ωB97X-D3(BJ) predicts that the gas-phase ligand exchange between Ti(CH$_3$CH(CH$_3$)O)4 and Si$_2$H$_6$ yielding Ti(CH$_3$CH(CH$_3$)O)3(SiH$_3$) and SiH$_3$OCH(CH$_3$)$_2$ has a new Ti–Si bond length in the first product of 2.54 Å, a Mayer bond order between the newly bonded Ti and Si atoms in the first product of 0.88, a Hirshfeld charge of Ti in the first product of 0.49 e, an interatomic distance R(Si-O) of the newly created bond in the second product of 1.64 Å, a Si–O Mayer bond order in the second product (new bond) of 1.13 and a Hirshfeld charge of the silicon atom in the second product of 0.37 e.